Simulation summary

Q: What does DFT-LDA give for Mg₂HfPbO₆ [#38] (remark: doubtful)?
A: The mean electronic relative permittivity is 4.583 and the long-wavelength refractive index (mean over directions) is 2.141.

Q: What does DFT (PBEsol) give for In₅AlP₆ [#115] (under an applied pressure of 6 GPa) (remark: doubtful)?
A: The mean electronic relative permittivity is 10.18 and the long-wavelength refractive index (mean over directions) is 3.190.

Task: estimate the DFT (PBEsol) result for ordered AlSb₀.₇₅P₀.₂₅ [#215] (remark: doubtful).
Answer: mean electronic relative permittivity 11.41

Q: What does PBE+D3(BJ) give for wurtzite MgO [#186]?
A: The mean electronic relative permittivity is 3.023.
As measured, MgO (Fm-3m) has an electronic permittivity of 2.944 (single crystal, 300 K).

Task: estimate the DFT (PBE) result for Al₃As₂Sb [#44] (remark: doubtful).
Answer: mean electronic relative permittivity 10.62

Q: What does DFT (PBEsol) give for ordered GaP₀.₇₅As₀.₂₅ [#38] (+1.5% [100] uniaxial strain) (remark: doubtful)?
A: The mean electronic relative permittivity is 11.38 and the long-wavelength refractive index (mean over directions) is 3.374.

Q: What does DFT (PBEsol) give for Tl3SbS3 [R3m] (+1.5% uniaxial strain along [11-20]) (remark: doubtful)?
A: The mean electronic relative permittivity is 11.47 and the long-wavelength refractive index (mean over directions) is 3.386.

Q: What does DFT (PBE) give for ScAlN2 [R-3m]?
A: The mean electronic relative permittivity is 7.980.

Q: What does DFT (PBE) give for wurtzite BeO?
A: The mean electronic relative permittivity is 3.095.
Experiment gives BeO (P63mc) an electronic permittivity of 2.95 (square of refractive index).

Task: estimate the DFT (PBE) result for In₂AlN₃ [#164] (under an applied pressure of 4 GPa) (remark: doubtful).
Answer: mean electronic relative permittivity 8.366 and long-wavelength refractive index (mean over directions) 2.892

Q: What does DFT-LDA give for ordered K₀.₅Na₀.₅HS [#6]?
A: The mean electronic relative permittivity is 3.091 and the long-wavelength refractive index (mean over directions) is 1.758.

Q: What does DFT (PBEsol) give for beta-NaS (+1% equibiaxial strain in (0001)) (remark: doubtful)?
A: The mean electronic relative permittivity is 4.294 and the long-wavelength refractive index (mean over directions) is 2.072.